Calculated properties

Formula & Space group & Case & Method & Remark & Result \\
\hline
alpha-TeVO4 & P21/c & (001) surface, 6.0 Å film & PBEsol & - & surface energy 0.51 J/m2 \\
Ni5CuGe2 & Pbam & neutral Ni-on-Cu antisite, 32-atom cell & PBEsol & - & density of states within about 0.4 eV of the Fermi level 0.496 states/eV per atom \\
CoTa$_4$P & I422 & C$_{\mathrm{P}}$, 1 in every 4 substituted & r2SCAN & - & substitution energy 2.94 eV \\
LuLi$_2$KSb$_2$ & P$\bar{3}$m1 & Hf$_{\mathrm{Lu}}$, 1 in every 4 substituted & r2SCAN & - & lattice constant a 4.607 Å; lattice constant c 8.587 Å; mean distance from the doped site to its 12 nearest neighbours 3.142 Å; change in volume per atom -1.627 % \\
Ga$_4$NiTi$_5$(101) surface & P4/mmm & 11.0 Å thick film & MACE-MPA-0 (machine-learned potential) & - & surface energy 1.98 J/m2 \\
Cs2TlSb & P21/m & (010) surface, 4.7 Å film & PET-MAD-S 1.6 (machine-learned potential) & - & surface energy 0.20 J/m2 \\
In$_5$Hf$_2$ & - & film with its surfaces parallel to the (100) planes, ≈10 Å thick, In → Tl substitution at the outermost In sites & HSE06 & - & calculated band gap 0.00 eV \\
Ti3CN2 & P4/nmm & (100) surface, 9.0 Å film & r2SCAN & - & work function 3.26 eV \\
Ga$_2$La$_5$(100) surface & C2/c & 8.0 Å thick film & vdW-DF-cx & - & calculated band gap 0.00 eV \\
SnGaMg$_4$ & P4/mmm & - & PBEsol & - & energy of formation -0.14 eV/atom \\
Pb$_4$Sr$_2$TeSe$_5$ & C2 & - & HSE06 & - & mean distance from Te to its 6 nearest neighbours 3.223 Å; mean distance from Se to its 6 nearest neighbours 3.121 Å \\
Cr$_2$GdSi$_2$ & I4/mmm & - & PET-OMat-S (machine-learned potential) & - & lowest optical phonon at the zone centre (negative if imaginary) 54.80 cm⁻¹ \\
AlGaTi & I4$_1$/amd & neutral V$_{\mathrm{Al}}$, 24-atom simulation cell & PBEsol & - & density of states within about 0.4 eV of the Fermi level 0.511 states/eV per atom \\
PdPt$_2$Fe$_3$ & P4/mmm & - & rev-vdW-DF2 & doubtful: it includes the strain energy of another functional's geometry & energy of formation -0.14 eV/atom \\
MnCrVGe & F$\bar{4}$3m & - & PBEsol & doubtful & energy of formation -0.22 eV/atom \\
TlHF2 & I4/mcm & (100) surface, 14.6 Å film & PET-MAD-S 1.6 (machine-learned potential) & - & surface energy 0.19 J/m2 \\